Calculated properties

Calculations on ordered Ga₀.₄Al₀.₆P (I-4m2) with HISS yield a calculated band gap of 2.5 eV. With DFT-PBEsol, we obtain for BiScO₃ (Cc) (+3% biaxial strain in the (001) plane, other dimensions held) a calculated smallest direct gap of 2.932 eV. With hybrid DFT (HSE06), we obtain for ScMgNO (P4/mmm) (at 7.5 GPa) a calculated band gap of 1.9 eV. With DFT-PBEsol, we obtain for Al₂W (Cmcm) (at 6 GPa) a lowest optical phonon at the zone centre (negative if imaginary) of 129.8 cm⁻¹.